{"compound": "an adatom of S on free-standing monolayer 2H-WSe2", "method": "r²SCAN+rVV10", "favoured charge state q for EF in the middle of the gap [e]": 0.00}
{"compound": "Ni_S in free-standing monolayer 2H-WS2", "method": "HSE", "favoured charge state q for EF in the middle of the gap [e]": 0.00, "stable charge state, max. [e]": 1, "lower limit of the stable charge-state range [e]": -1}